Calculated properties

free-standing ZrO2 slab (parent phase: monoclinic P21/c, orientation: (010), cation layers: 3), zero adsorbate coverage by one-shot HSE06 on r2SCAN+rVV10 orbitals and geometries (remark: this method missed its lab check; it may have no barrier to the lower form; only metastable; the k-mesh can miss a band edge) → ionization energy (IE) from the bulk VBM to the mean vacuum level of the two faces 8.89 eV
a free-standing (-111) film of 5 cation layers cut from monoclinic (P21/c) Hf0.5Zr0.5O2, Hf and Zr in alternate planes, at -1.5% biaxial strain, bare by one-shot HSE06 on r2SCAN+rVV10 orbitals and geometries (remark: not checked against measurements; the k-mesh can miss a band edge) → ionisation energy I measured to the upper of the slab's two vacuum levels 7.71 eV, depth of the valence band maximum below the lower of the two surface vacuum levels 7.68 eV, electron affinity referenced to the higher of the slab's two vacuum levels 2.51 eV, electron affinity relative to the lower of the film's two vacuum levels 2.47 eV, theoretical E_g (counting any surface states) 5.20 eV
polar o-phase (Pca21) HfO2 (111) film with 5 layers of metal ions and vacuum on both sides, polar axis ∥ c, double-sided HCl adsorption at 1 per 45 Å² per face by r2SCAN+rVV10 (remark: the same calculation in HSE06 missed its lab check; sensitive to the arrangement of H; the k-mesh can miss a band edge) → E_vac − E_VBM(bulk) at the positive polar surface 6.87 eV, bulk-referenced ionization potential of the negatively polarized surface 9.22 eV